{"formula": "LiReO₄", "sg": "Fd3̄m", "xc": "PBE", "isotropic aggregate VS [km s⁻¹]": 1.451, "Debye temperature from elastic wave velocities [K]": 200.4}
{"formula": "lonsdaleite (C)", "sg": "P6₃/mmc", "experiment": "C (cubic, Fd-3m): transverse speed of sound 12.31 km/s (298 K, quasi-isotropic); C (diamond, Fd-3m): Debye temperature 1860 K (approximate value)", "xc": "PBEsol", "isotropic aggregate VS [km s⁻¹]": 12.27, "Debye temperature from elastic wave velocities [K]": 2240}
{"formula": "ordered AlAs₀.₅Sb₀.₅", "sg": "P3m1", "xc": "PBEsol", "isotropic aggregate VS [km s⁻¹]": 2.872, "Debye temperature from elastic wave velocities [K]": 321.5}
{"formula": "Cd3ZnSe4", "sg": "Pc", "xc": "Stillinger-Weber (force field)", "isotropic aggregate VS [km s⁻¹]": 2.354, "Debye temperature from elastic wave velocities [K]": 261.9}